r2SCAN gives Na3AgTe4O14 [C2/m] a mean separation ⟨d⟩ between silver and its 2 closest neighbors of 2.491 Å and a mean separation ⟨d⟩ between sodium and its 2 closest neighbors of 2.347 Å.
HSE06 predicts that NaAgBi2W4O16 [Cm] has a mean separation ⟨d⟩ between silver and its 2 closest neighbors of 2.319 Å and a mean separation ⟨d⟩ between sodium and its 2 closest neighbors of 2.310 Å.
r2SCAN predicts that AgAuS$_6$Ta$_2$ [C2/m] has a mean separation ⟨d⟩ between silver and its 2 closest neighbors of 2.488 Å and a mean separation ⟨d⟩ between gold and its 2 closest neighbors of 2.332 Å.
r2SCAN gives AgAuO$_{16}$P$_4$Rh$_2$ [C2/m] a mean separation ⟨d⟩ between silver and its 2 closest neighbors of 2.073 Å and a mean separation ⟨d⟩ between gold and its 2 closest neighbors of 2.002 Å.
PBEsol gives AgCuK$_2$Mg$_2$Se$_4$ [P$\bar{1}$] a mean separation ⟨d⟩ between silver and its 2 closest neighbors of 2.455 Å.
PBEsol predicts that AgKMgSe$_2$ [P2/c] has a mean separation ⟨d⟩ between silver and its 2 closest neighbors of 2.449 Å.